MAX-phase Nb2GaC, As-on-Ga substitution, 1 in 8; r²SCAN+SOC (remark: doubtful); energy of substitution 0.05 eV
beta-PbO [Pbcm], Re substituting for Pb, 1 in 16; LDA (remark: doubtful: it includes the strain energy of another functional's geometry); energy of substitution 3.10 eV
scandium telluride (Sc7Te) [Cmcm, No. 63], Br-on-Te substitution, 1 in 4; HSE06 (remark: doubtful: it includes the strain energy of another functional's geometry); energy of substitution 0.87 eV
Cd2SnO4 [Pbam], Pb substituting for Sn, 1 in 4; r²SCAN+rVV10; energy of substitution 2.70 eV
magnesium antimonide (Mg7Sb) [P-6m2, No. 187], Ag-on-Mg substitution (site 2 of 3), 1 in 42; r²SCAN (remark: doubtful); energy of substitution -0.21 eV
magnesium nitride (Mg3N2) [Ia-3, No. 206], Pd-on-Mg substitution, 1 in 24; HSE06; energy of substitution 3.82 eV
chalcopyrite AgInS2 [I-42d], Cd substituting for Ag, 1 in 8; r²SCAN; energy of substitution -0.01 eV
SiGe [Cmc21, No. 36], Sb-on-Ge substitution (next to 3 Ge and 1 Si), 1 in 18; GGA-PBEsol; energy of substitution 0.66 eV
silver copper titanium sulfide (AgCu2TiS4) [I-42m, No. 121], Cl-on-S substitution, 1 in 16; LDA (remark: doubtful: it includes the strain energy of another functional's geometry); energy of substitution -0.86 eV
W-Mo-Pt compound W3Mo3Pt2 [P4mm, No. 99], Ga-on-Pt substitution (next to 4 Mo and 8 W), 1 in 8; rMS-RPBEl (remark: doubtful: it includes the strain energy of another functional's geometry); energy of substitution 0.57 eV
MgAg2SnSe4 [I-42m], Pb substituting for Ag, 1 in 10; HSE06 (remark: doubtful: it includes the strain energy of another functional's geometry); energy of substitution 0.84 eV
niobium boride (Nb3B4) [C2/m, No. 12], Al-on-B substitution (3-fold site), 1 in 20; HSE06; energy of substitution 3.55 eV
scandium copper indium oxide (ScCu4In3O8) [P2/m, No. 10], S-on-O substitution (site 2 of 4), 1 in 16; r²SCAN; energy of substitution 2.77 eV
cubic SnO2 [Pa-3, No. 205], Rh-on-Sn substitution, 1 in 16; TM (remark: doubtful: it includes the strain energy of another functional's geometry); energy of substitution 3.79 eV
B4 ZnO, Se-on-Zn substitution, 1 in 18; r²SCAN+SOC; energy of substitution 5.07 eV
V6WMo [Amm2], Ta substituting for Mo, 1 in 4; r²SCAN; energy of substitution 0.47 eV
hafnium indium nitride (Hf3InN2) [P63/mmc, No. 194], Cd-on-In substitution, 1 in 6; PET-MAD-S 1.6 (machine-learned potential); energy of substitution 0.46 eV
A15 V3Al, Mo-on-Al substitution, 1 in 8; SevenNet-l3i5 (machine-learned potential); energy of substitution 0.00 eV
BaSc2Pt2 [I4/mmm], Ti substituting for Sc, 1 in 10; HSE06 (remark: doubtful: it includes the strain energy of another functional's geometry); energy of substitution 1.05 eV
lanthanum ruthenium palladium silicide (LaRuPdSi2) [I-4m2, No. 119], Ba-on-La substitution, 1 in 9; r²SCAN; energy of substitution 1.64 eV
tungsten phosphide (WP2) [C2/m, No. 12], Ir-on-W substitution, 1 in 12; OFR2 (remark: doubtful: it includes the strain energy of another functional's geometry); energy of substitution 0.75 eV
niobium silicide (Nb3Si2) [P4/mbm, No. 127], Au-on-Si substitution, 1 in 12; PET-OMat-S (machine-learned potential); energy of substitution 1.41 eV
CsSbF4 [C2, No. 5], Br-on-F substitution (1-fold site), 1 in 16; optB88-vdW (remark: doubtful: it includes the strain energy of another functional's geometry); energy of substitution 2.29 eV
scandium zirconium nitride (ScZrN) [P3m1, No. 156], C-on-N substitution, 1 in 9; r²SCAN+D3(BJ)-ATM; energy of substitution 2.16 eV